DFT results

NiRhSb (space group P4/nmm, No. 129) was studied in r2SCAN, where its magnetic moment equals 0.0 μB per atom.
TaSeS (space group P63mc, No. 186) was studied in r2SCAN (remark: the magnetic order is undecided), where its magnetic moment equals 0.0 μB per atom.
Within r2SCAN, La5DyAl2 (space group Pmmn, No. 59) (remark: 4f moments left out; the magnetic order is undecided) is found to have a magnetic moment of 0.1 μB per atom.
Li2CaSi2 (space group I4/mmm, No. 139) was studied in r2SCAN, where its magnetic moment equals 0.0 μB per atom.
HfBe12 (space group I4/mmm, No. 139) was studied in r2SCAN, where its magnetic moment equals 0.0 μB per atom.
TiTaCAs (space group P-3m1, No. 164) was studied in r2SCAN, where its magnetic moment equals 0.0 μB per atom.
IrPtBe2 (space group Fm-3m, No. 225) was studied in r2SCAN, where its magnetic moment equals 0.0 μB per atom.
GaB2F7 (space group Cm, No. 8) was studied in r2SCAN+rVV10, where its magnetic moment equals 0.0 μB per atom.
Hg3Ta2O2F8 (space group C2/m, No. 12) was studied in r2SCAN+rVV10, where its magnetic moment equals 0.0 μB per atom.
CdAlF5 (space group Immm, No. 71) was studied in r2SCAN+rVV10, where its magnetic moment equals 0.0 μB per atom.
AgRhS2 (space group R3m, No. 160) was studied in r2SCAN, where its magnetic moment equals 0.0 μB per atom.
lanthanum hydroxide oxide (space group Pmn21, No. 31) was studied in r2SCAN, where its magnetic moment equals 0.0 μB per atom.
InGaHfS5 (space group R3m, No. 160) was studied in r2SCAN+rVV10, where its magnetic moment equals 0.0 μB per atom.
Within HSE06, Li2CuBN2 (space group P42/mnm, No. 136) is found to have a magnetic moment of 0.0 μB per atom.
Within PBEsol, Pb2YOF5 (space group Imm2, No. 44) is found to have a magnetic moment of 0.0 μB per atom.
orthorhombic silicon(IV) selenide (space group Ibam, No. 72) was studied in r2SCAN+rVV10, where its magnetic moment equals 0.0 μB per atom.
Within r2SCAN, SrCe2N3 (space group P-3m1) (remark: the magnetic order is undecided) is found to have a magnetic moment of 0.2 μB per atom.
Within r2SCAN, ThGeH (space group Cmcm, No. 63) is found to have a magnetic moment of 0.0 μB per atom.
CsInSiS4 (space group C2, No. 5) was studied in r2SCAN+rVV10, where its magnetic moment equals 0.0 μB per atom.
Within r2SCAN+rVV10, KGeBrF2 (space group Cmcm, No. 63) is found to have a magnetic moment of 0.0 μB per atom.
Within r2SCAN, LaYBe4C4 (space group P4/mmm, No. 123) is found to have a magnetic moment of 0.0 μB per atom.
Within r2SCAN+rVV10, CaY2Te3 (space group Immm) is found to have a magnetic moment of 0.0 μB per atom.
PSBr (space group P21/c, No. 14) was studied in r2SCAN+D4, where its magnetic moment equals 0.0 μB per atom.
silver indium disulfide (space group R-3m, No. 166) was studied in HSE06, where its magnetic moment equals 0.0 μB per atom.